## Zr$_2$Ru$_3$PdSi$_3$ (Amm2, no. 38)
BEEF-vdW results
density of states within about 0.4 eV of the Fermi level: 0.602 states/eV per atom